DFT results

We ran ωB97M-V/SMD//B3LYP-D4 on the second transition state in the aqueous cleavage of the Si-Si bond of SiH2(OH)-SiH2PH2 (a cluster model of phosphorus-doped silicon) by water (3 further explicit waters, in pure water, direct path with no adduct; at this point: H transfer) and found that its IAO-derived charge of the silicon center is 1.37 e and its IAO partial charge of the leaving silicon atom is 0.03 e.

When the etch step (*O)2(*S)SiF + HF(g) + HF(g) → (*O)(*S)SiF2 + *OH + HF(g) (HF breaking the Si-O back bond, with a second HF as the proton's relay; S in place of one of the site's O neighbours) on α-cristobalite SiO2(101) with 4.9 Q3 silanols per nm² (1.63 nm² supercell) is calculated with transition-state theory on ωB97M-V//r2SCAN+rVV10 (remark: r2SCAN+rVV10 missed its lab check on barriers; a higher saddle may lie on the way), the log10 of the rate constant (s⁻¹) from the adsorbed state at 25 °C is -16.0, the log10 of the rate constant (s⁻¹) from the adsorbed state at 250 °C is -4.1 and the log10 of the rate constant (s⁻¹) from the adsorbed state at 600 °C is 2.1.

When the etch step (*Si)2(*SiH)SiH + H2O(g) + H2O(g) → (*Si)2SiH(OH) + *SiH2 + H2O(g) (H2O breaking the Si-Si dimer bond, with a second H2O as the proton's relay) on mono-H-terminated Si(100)-(2×1) (one H bonded to each dimer atom) (1.18 nm² supercell) is calculated with transition-state theory on ωB97M-V//r2SCAN+rVV10 (remark: r2SCAN+rVV10 missed its lab check on barriers), the log10 of the rate constant (s⁻¹) from the adsorbed state at 25 °C is -10.6, the log10 of the rate constant (s⁻¹) from the adsorbed state at 250 °C is -1.8 and the log10 of the rate constant (s⁻¹) from the adsorbed state at 600 °C is 2.7.

We ran scalar-relativistic r2SCAN on a two-atom system of uncharged He and O in free space (lowest-energy electronic solution found) and found that its energy difference ΔE between the second-lowest and lowest electronic configurations found at a separation of 1.2 Å is 0.65 eV, its energy difference ΔE between the second-lowest and lowest electronic configurations found at a separation of 1.3 Å is 0.41 eV, its energy difference ΔE between the second-lowest and lowest electronic configurations found at a separation of 1.6 Å is 0.94 eV, its energy difference ΔE between the second-lowest and lowest electronic configurations found at a separation of 1.8 Å is 0.47 eV, its energy difference ΔE between the second-lowest and lowest electronic configurations found at a separation of 2 Å is 0.24 eV and its energy difference ΔE between the second-lowest and lowest electronic configurations found at a separation of 2.2 Å is 0.12 eV.

We ran rev-vdW-DF2 on surface-bound Ti(C6H6) on aluminum-terminated Al3Ti(110) and found that its q_ads (Bader) is 0.48 e, its adsorption-induced work function change at a coverage of one adsorbate per 1.4 nm² is -0.45 eV and its top harmonic vibrational frequency of the adsorbed species is 3117 cm^-1.

We ran RPBE//rev-vdW-DF2 on the decomposition of surface-bound SiHCl2 to surface-bound SiHCl and chlorine adatom on Mo(321) and found that its forward activation barrier from the adsorbed reactant is 0.05 eV.

When the gas-phase dissociation isoprene → CH2CHCCH2 + CH3 (parent molecule: 2-methyl-1,3-butadiene) is calculated with ωB97M-V//ωB97X-D3(BJ) (remark: not checked against measurements), the energy required to break the bond at T = 0 K is 3.82 eV.

When F on O's site in amorphous InGaZnO4 of low density (5.24 g/cm³) (at an O site originally bonded to Zn at 2.02 Å, Zn at 2.04 Å, In at 2.22 Å, In at 2.23 Å) is calculated with DFT-HSE06 (remark: a learned potential made the glass; not checked against measurements; one site in one model), the energy change on filling the oxygen vacancy from ½F2 (charge 0 before and +1 after, Fermi level at the conduction band edge, negative if favourable) is -4.78 eV and the energy change on filling the oxygen vacancy from ½F2 (charge +2 before and +1 after, Fermi level at the conduction band edge, negative if favourable) is -4.97 eV.